Formula  Space group  System  Method  Remark  Result
theta-alumina  -  N–F complex (NO–FO), charge +1, spin 1/2, on the O site with 3 Al at a mean 1.83 Å and the O site with 3 Al at a mean 1.79 Å, about C1 symmetry, nucleus: Al with 3 O at 1.75 to 1.79 Å and 1 N at 1.83 Å, 1.83 Å from the atom with the most spin  HSE  -  ²⁷Al C$_{Q}$ 5.23 MHz; electric field gradient asymmetry parameter 0.63; site spin magnetisation (Voronoi-cell integration) 0.004 electrons; s-orbital spin population in the atom's PAW sphere -0.004 electrons; integrated p spin density inside the atomic PAW sphere -0.004 electrons; d-projected spin magnetization within the atom's PAW sphere 0.004 electrons
reaction of [SiO(OH)$_{3}$]⁻ with C$_{6}$H$_{6}$O in water to give [SiO(C$_{6}$H$_{5}$O)(OH)$_{2}$]⁻ and H$_{2}$O  -  ligand, in any protonation state: phenolate  ωB97M-V/SMD//B3LYP-D4 with 12 explicit outer waters  not checked against measurements, and ωB97M-V/SMD's mean absolute error on binding constants is 2.5 log units  logarithm of the equilibrium constant (log_10 K) at 25 °C -1.6; Δ$_{r}$G° at 25 °C 9.1 kJ/mol
lanthanum-doped ZrO$_{2}$, antipolar orthorhombic phase (Pbca), 12.5% of cation sites doped, 3.12% of oxygen sites vacant as compensation  -  on a (111) polar-phase template at -2% epitaxial strain, in its own energetically favored orientation, one Zr$_{28}$La$_{4}$O$_{62}$ quasirandom configuration  r2SCAN+rVV10  not checked against measurements  smallest of the three pseudocubic lattice parameters 5.122 Å; median of the three pseudocubic lattice parameters 5.145 Å; long-axis lattice parameter of the pseudocubic cell 5.227 Å
α-quartz silica  #154  H–P complex (H$_{i}$–P$_{Si}$), spin magnetic moments of 1 and 0 μB in charge states +1 and 0, respectively, metastable in charge state +1  DD-r2SCAN  one charge is never the lowest (negative U); one vibration describes it poorly; from an extrapolated curve; such barriers missed their lab check, and real ones can be far lower  classical barrier for hole capture at charge state 0 (configuration-coordinate diagram) 0.35 eV
bare InAs(110) surface  -  O atom (in OH; bonded to H, and to In of the surface) of the adsorbed product of the step H2O → OH* + H* (H2O dissociates at a bond to H), adsorption density 0.64 nm⁻²  HSE06 ΔSCF on r2SCAN+rVV10 geometries  not checked against measurements; the product may have lower forms  O 1s core-level shift with respect to O bound to 2 H atoms in gaseous H$_{2}$O -5.53 eV
aqueous cleavage of the Si-H bond of Si(OSiH3)(SiH3)2-H (a cluster model of silicon's native oxide) by F⁻ with NH4⁺  -  explicit solvation by 3 extra waters, 1 molar etchant in preassociated form, associative channel  ωB97M-V/SMD//B3LYP-D4  this method missed its lab check  E$_{el}$(reactant complex) − E$_{el}$(separated reactants) -40.9 kJ/mol; electronic energy of INT (adduct) relative to infinitely separated reactants -40.7 kJ/mol; electronic energy change from the separated reactants to the second transition state, in which the Si–H bond is cleaved and H is transferred 30.1 kJ/mol; electronic energy change from the isolated reactants to the product complex -95.7 kJ/mol
β-Ga2O3  C2/m  Fe on Ga's site next to interstitial Li, charge +1, spin 5/2, on the Ga site with 6 O at a mean 2.00 Å, about C1 symmetry, nucleus: Fe with 6 O at 1.94 to 2.15 Å, part of the defect and with the most spin  PBEsol on HSE06 geometries  -  site spin magnetisation (Voronoi-cell integration) 4.064 electrons
tantalum carbide  #225  Sb incorporated on the Ta sublattice (SbTa), chemical potentials bounded by the elemental phases or spontaneous vacancy formation, competing compounds not considered  r²SCAN  not checked against measurements  Sb impurity formation energy in the Ta-rich limit, referenced to bulk Sb 5.62 eV; Sb impurity formation energy in the C-rich limit, referenced to bulk Sb 4.99 eV
F-adsorbed Ru(10-10) (θ = 8.7 F/nm², initially adsorbate-free surface)  -  reaction 1/2 F2(g) → F(surface), 0.92 nm² surface cell  RPBE//r2SCAN+rVV10  r2SCAN+rVV10 missed its lab check; its electronic state is in doubt; r2SCAN+rVV10's magnetism here may be an artefact  average reaction energy from zero to this coverage -2.81 eV; mean differential reaction energy over the coverage step from 6.5 per nm² to this coverage -2.46 eV
B1 magnesium oxide  -  F–F complex (FO–FO), charge +1, spin 1/2, about D2h symmetry, nucleus: O with 6 Mg at 2.09 to 2.10 Å, 4.66 Å from the atom with the most spin, mean of 8 alike  HSE  this charge is never the stable one  Fermi contact hyperfine coupling a$_{iso}$ of ¹⁷O -10.3 MHz; axial component of the ¹⁷O hyperfine tensor, (A∥ − A$_{iso}$)/2 -0.12 MHz; ¹⁷O quadrupole coupling constant 0.02 MHz; site spin magnetisation (Voronoi-cell integration) 0.002 electrons; s-orbital spin population in the atom's PAW sphere 0.001 electrons
gas-phase ligand-exchange reaction Co(CH$_{2}$CHCH$_{2}$)(CO)$_{3}$ + SiH(CH$_{3}$)$_{3}$ → CoH(CO)$_{3}$ + Si(CH$_{2}$CHCH$_{2}$)(CH$_{3}$)$_{3}$  -  -  transition-state theory with Eckart tunneling on ωB97M-V//ωB97X-D3(BJ)  not checked against measurements  log₁₀ reaction probability per collision (100 °C, high-pressure limit) -24.2; log₁₀ reaction probability per collision (200 °C, high-pressure limit) -20.4; log₁₀ reaction probability per collision (300 °C, high-pressure limit) -17.9; log₁₀ reaction probability per collision (400 °C, high-pressure limit) -16.1
amorphous HfO2 with 6.7 OH per nm²  -  N atom (in C12H33HfN4; bonded to H, 2 C and Hf) of reacted Hf(NEtMe)4 (turned into C12H33HfN4 (with H from the slab, on O)), coverage 0.42 per nm²  HSE06 ΔSCF on r2SCAN+rVV10 geometries  not checked against measurements; one small patch, and a learned potential made the glass; other products may be lower  N 1s binding energy shift vs. N bound to 2 C and Hf in gaseous TEMAH 1.26 eV
reaction MoBr$_{4}$* → MoBr$_{3}$* + Br* on Si-terminated Mo$_{3}$Si(110) precovered with 7.4 Br per nm²  -  surface cell area 1.35 nm²  RPBE//rev-vdW-DF2  it binds differently on the clean surface  ΔΔE_TS (covered − clean, each vs. gas phase) 6.37 eV
reaction Rh(C2H4)2(acac)* → Rh(C2H4)(acac)* + C2H4* on Rh(111) precovered with 15.9 Zn per nm²  -  1.57 nm² cell, acac: acetylacetonate  r2SCAN+rVV10//rev-vdW-DF2  the same calculation in rev-vdW-DF2 missed its lab check on clean surfaces' barriers; the slab's lower magnetic state isn't used; it binds differently on the clean surface; the clean surface's value is doubtful  ΔΔE_TS (covered − clean, each vs. gas phase) 2.25 eV
gaseous AlH2(tBu)  -  name: (tert-butyl)dihydridoaluminium  G0W0@ωB97X-D3(BJ)//ωB97X-D3(BJ)  not checked against measurements  BE of occupied level 8 (levels counted from the highest, degeneracies grouped) 15.9 eV; BE of occupied level 9 (levels counted from the highest, degeneracies grouped) 18.1 eV; BE of occupied level 10 (levels counted from the highest, degeneracies grouped) 22.3 eV; BE of occupied level 11 (levels counted from the highest, degeneracies grouped) 25.1 eV
gallium nitride  #186  Cu on Ga's site at the perfect basal screw dislocation, Burgers vector 1/3⟨11-20⟩, line along ⟨11-20⟩, core structure: shuffle set, in the middle of a six-membered ring, one defect per 12.7 Å of line  HSE06 on r2SCAN geometries  not checked against measurements  lowest-formation-energy charge state in the dislocation core, E$_{F}$ at midgap -1 e; most stable charge state in the bulk with the Fermi level at mid-gap -1 e; Fermi level above the bulk VBM at which the defect at the core changes between charge states 0 and -1 0.99 eV; +1/0 charge-state transition energy in the bulk crystal, away from the dislocation, referenced to the bulk valence band edge 0.30 eV; 0/-1 charge-state transition energy in the bulk crystal, away from the dislocation, referenced to the bulk valence band edge 1.01 eV; -1/-2 charge-state transition energy in the bulk crystal, away from the dislocation, referenced to the bulk valence band edge 2.91 eV
diffusion of the interstitial F in bulk C54 TiSi2  -  -  RPBE  the same calculation in r2SCAN missed its lab check; some host atoms leave their sites in the lowest form  migration energy (E$_{m}$) 0.27 eV
Ag migration along the Ti-terminated Ir(111)/TiN(111) coincidence interface  -  commensurate 16:13 interface supercell, rotated 13.9°, TiN strained 0.8%/0.8%  GGA-PBEsol  the same calculation in r2SCAN missed its lab check; an idealized interface  energy of substitutional Ag relative to the lowest-energy Ag configuration there 0.00 eV
AlN(10-10), with one NH2 on each top Al and one H on each top N  -  band of the N-H stretch of weakly hydrogen-bonded NH bonded to Al and Hf (one mode per cell) at the reacting site after the step N-H* + Hf(NEtMe)4 → N-Hf(NEtMe)3* + HNEtMe, 0.9 nm² cell  rev-vdW-DF2  the product may have lower forms  bond length averaged over the stretching bonds 1.034 Å
elementary step cyclo[CCCHCHCH]_ads → CHCHCHCC_ads at the Hf/N-terminated HfN(100) surface  -  -  optB88-vdW//rev-vdW-DF2  not checked against measurements  reaction energy with each species adsorbed separately 0.40 eV
non-crystalline In–Ga–Zn oxide with [In]:[Ga]:[Zn] = 3:2:1  -  Ga atom (bonded to 5 O at 1.87 to 2.21 Å), quenched structure 4, no defects  LAK on r2SCAN geometries  such values missed their lab check; a learned potential made the glass  gallium-71 quadrupolar coupling C_Q 17.4 MHz
transition state of the gas-phase oxidative addition Ir(C2H4)(acac) + CH3CH2I → Ir(C2H4)(C2H5)(acac)I  -  singlet path; acac: acetylacetonate  ωB97X-D3(BJ)  -  magnitude of the imaginary wavenumber 333 cm⁻¹; sum of Hirshfeld atomic charges Σq over the fragment from reactant 1 -0.16 e
amorphous Ga-Zn oxide (Ga:Zn = 1:1)  -  O atom (neighbours Zn at 1.93 Å (which has 4 O), Ga at 1.94 Å (4 O), Ga at 1.96 Å (5 O); 3.5 Å from the defect) at interstitial H (charge -1; as H on metal; nearest metals Ga at 1.5 Å, Zn at 2.1 Å, Ga at 2.7 Å, Zn at 2.9 Å and Ga at 3.1 Å)  HSE06 ΔSCF on r2SCAN geometries  not checked against measurements; a learned potential made the glass; usually not the lowest form at this charge; without the cell's charged background, about 0.2 eV higher per unit of positive charge  O 1s binding energy relative to the average for oxygen in the defect-free film -0.71 eV
non-crystalline In–Ga–Zn oxide with [In]:[Ga]:[Zn] = 1:2:1  -  O atom (bonded to 1 In and 2 Ga at 1.83 to 2.14 Å) (the higher in coupling of 2 such), quenched structure 6, no defects  LAK on r2SCAN geometries  such values missed their lab check; a learned potential made the glass  ¹⁷O C_Q 4.42 MHz